Computed values

| Formula | System | Theory | Remark | Optical permittivity perpendicular to c | Optical permittivity along c |
|---|---|---|---|---|---|
| wurtzite-type AlN with magnesium substituted on 16.7% and hafnium on 16.7% of the cation sites | (0001) film, biaxial strain ε = +1%, one quasi-random cation arrangement in an Al₃₂Mg₈Hf₈N₄₈ cell | r2SCAN+rVV10 | this method missed its lab check | 4.78 | 5.04 |